Computed values

Ni at the Σ13 (320) symmetric tilt grain boundary about [001] in fcc Cu, area per solute atom of 0.69 nm² by r2SCAN (remark: only its sign was checked against measurements) → Rice-Wang change in the work of separation per solute atom (negative if embrittling) (solute at its most stable site on either fracture surface) 0.01 eV, change in the work of separation per area (solute at its most stable site on either fracture surface) 0.00 J/m²
Bi solute at the Σ9(114)[1-10] STGB in bcc Mo, area per solute atom of 0.84 nm² by PBEsol (remark: only its sign in r2SCAN was checked against measurements) → Rice-Wang change in the work of separation per solute atom (negative if embrittling) (solute left where the cleavage finds it) -1.95 eV
interstitial N at the Σ3 (112)[1-10] symmetric tilt grain boundary in L12 Al3Sc, area per solute atom of 1.64 nm² by PBEsol (remark: not checked against measurements; on the faces it's nearly two separate defects; may depend strongly on the coverage; the cut leaves faces that lie above the crystal's plain ones) → Rice-Wang change in the work of separation per solute atom (negative if embrittling) (solute at its most stable site on either fracture surface) -0.24 eV
Ir at the Cu(111)/TiN(111) coincidence interface with N-terminated TiN, Γ = 1/0.66 atoms/nm², 4:3 interface supercell, twisted by 30°, TiN lattice strained -2.4% and -2.4% by r2SCAN (remark: this method missed its lab check; an idealized interface, with no sites tried inside the TiN) → Rice-Wang change in the work of separation per solute atom (negative if embrittling) (solute on the TiN fracture surface) 1.77 eV, change in the work of separation per area (solute on the TiN fracture surface) 0.43 J/m²